r²SCAN predicts that N diffusion along the Σ13 (320)[001] symmetric tilt grain boundary in fcc Cu (remark: this method missed its lab check) has an activation energy for migration of interstitial N along [001] of 0.68 eV and an activation energy for migration of interstitial N along [2-30] of 1.32 eV.
GGA-PBEsol gives N diffusion in bulk hcp Ti (remark: the same calculation in r2SCAN missed its lab check) an interstitial N hop barrier of 2.39 eV.